Simulation summary

At the r²SCAN+rVV10 level, CdAg2SiTe2Se2 (No. 5) shows a ΔHf of -0.3 eV atom⁻¹.
According to r2SCAN, Ag2P3 (C2/m) has a ΔHf of 0.0 eV atom⁻¹.
According to r²SCAN+U, V2CrAlO6 (No. 146) has a ΔHf of -2.7 eV atom⁻¹.
According to r2SCAN, MgYb2Si2 (No. 127) has a ΔHf of -0.6 eV atom⁻¹.
At the r²SCAN+U level, Fe5ZnO8 (No. 119) shows a ΔHf of -1.7 eV atom⁻¹.
At the r²SCAN+U level, MoLa3O7 (No. 63) shows a ΔHf of -3.3 eV atom⁻¹.
According to r²SCAN+rVV10, La3CuGeSe7 (P63) has a ΔHf of -1.6 eV atom⁻¹.
According to r²SCAN+rVV10, Cs2MnS2 (Ibam) has a ΔHf of -1.4 eV atom⁻¹.
According to r²SCAN+U, suzukiite (VBaSi2O7) has a ΔHf of -3.1 eV atom⁻¹.
At the r²SCAN+U level, VSnO4 (No. 109) shows a ΔHf of -2.2 eV atom⁻¹.
At the r²SCAN+rVV10 level, AuKTe (No. 194) shows a ΔHf of -0.7 eV atom⁻¹.
At the r2SCAN level, GaZrHf (No. 69) shows a ΔHf of -0.5 eV atom⁻¹.
At the r2SCAN level, Al2GaN3 (No. 8) shows a ΔHf of -1.3 eV atom⁻¹.
At the r²SCAN+U level, V3ZrO9 (No. 9) shows a ΔHf of -2.7 eV atom⁻¹.
At the r²SCAN+rVV10 level, Hg4Te3Se (No. 31) shows a ΔHf of -0.2 eV atom⁻¹.
According to r²SCAN+rVV10, alpha-gallium germanium telluride has a ΔHf of -0.3 eV atom⁻¹.
At the r2SCAN level, AgCe3SiS7 (No. 173) shows a ΔHf of -1.8 eV atom⁻¹.
At the r2SCAN level, YbZnSn (P63mc) shows a ΔHf of -0.6 eV atom⁻¹.
At the r2SCAN level, RuAg6F12 (No. 148) shows a ΔHf of -1.5 eV atom⁻¹.
At the r2SCAN level, CuLuAs2 (No. 129) shows a ΔHf of -0.8 eV atom⁻¹.
At the r²SCAN+rVV10 level, Pt2Se3 (R-3m) shows a ΔHf of -0.4 eV atom⁻¹.
At the r2SCAN level, Ta2S (No. 57) shows a ΔHf of -0.7 eV atom⁻¹.
At the r²SCAN+rVV10 level, V2BaO2F8 (No. 2) shows a ΔHf of -3.3 eV atom⁻¹.
At the r2SCAN level, Mo5Cu4O17 (No. 2) shows a ΔHf of -1.7 eV atom⁻¹.